Calculated properties

Crystal; System; Method; Remark; Overall charge on the molecule by Bader partitioning [e]; Separation of the bonded atoms in the molecule [Å]; Maximum host-atom displacement [Å]; Glass-network distortion energy ΔE_dist [eV]
a-As2Se3; one CO molecule, at one cell's bottleneck, centred 1.31 Å from the nearest atom of the undisturbed glass, closest contact O to As 2.96 Å, at the transition state; r2SCAN+rVV10; "a learned potential made the glass; a lower path may be missing"; -0.13; 1.148; 2.04; 0.75